First-principles data

PET-OMat-S+D3(BJ) (machine-learned potential) gives NaTlBr2Cl2 (#8) a min. optical phonon freq. at Γ (imag. as negative) of 45.72 1/cm.